{"formula": "Zr-Co-Ni compound Zr2CoNi", "sg": "Amm2, No. 38", "xc": "r2SCAN", "density of states within about 0.2 eV of the Fermi level [states/eV per atom]": 0.823, "mean Fermi velocity [10⁵ m/s]": 3.042}
{"formula": "magnesium bismuth oxide MgBi2O4", "sg": "C2/m, No. 12", "case": "external pressure of 6 GPa", "xc": "GAM", "hole mass (harmonic mean over directions) [m_e]": 0.908}
{"formula": "Ta-Fe-Zn compound Ta2FeZn", "sg": "P4/mmm, No. 123", "xc": "r2SCAN", "remark": "without LO-TO splitting", "highest zone-center phonon [cm⁻¹]": 209}
{"formula": "Hf-Cd compound HfCd", "sg": "P4/nmm, No. 129", "xc": "r2SCAN", "volume [Å³ per atom]": 21.3}